DFT results

According to DFT-r2SCAN, MnCoLi2 in P4/mmm, no. 123 (remark: doubtful) has a cell volume per atom of 13.9 A^3/atom.